Calculated properties

When NbO2 (#12) (-4.5% uniaxial deformation along [001], cell otherwise fixed) is calculated with DFT (r2SCAN) (remark: doubtful: the average over energy may be far from the value at the Fermi level itself, and can even change the other way), the N(E) within ~0.4 eV of E_F is 0.294 states/eV per atom.

When TiSeTe (P-6m2) is calculated with rev-vdW-DF2, the length of lattice vector a is 3.582 Å, the lattice parameter c is 13.17 Å, the density ρ is 5.772 g/cm³ and the average nearest-neighbor distance ⟨d_NN⟩ is 2.686 Å. Experimentally, TiSeTe (CdI2 type, P-3m1) has a density of 5.79 g/cm³ (X-ray diffraction).